Calculated properties

low-density a-InGaZnO$_4$ (ρ = 5.53 g/cm³), In atom (neighbours O at 2.10, 2.12, 2.16, 2.20 and 2.25 Å; nearest metal Ga at 2.95 Å; 2.52 Å from the defect) at an O vacancy (charge +1; the missing O was bonded to 2 In and 1 Ga; nearest metals Ga at 1.9 Å, In at 1.9 Å, In at 2.5 Å, Zn at 3.2 Å and In at 3.5 Å) | HSE06 on r²SCAN geometries (remark: not checked against measurements; a learned potential made the glass; this method's Ga and In couplings were 30 to 70% too small in two measured radicals; the isotropic part lacks core polarization; this form is never the stable one in HSE06) | isotropic ¹¹⁵In HFCC 41.1 MHz | A$_{min}$(¹¹⁵In) (hyperfine principal value of smallest magnitude) 38.8 MHz | intermediate-magnitude principal value of the ¹¹⁵In hyperfine tensor 39.2 MHz | ¹¹⁵In hyperfine coupling tensor principal component (largest in magnitude) 45.4 MHz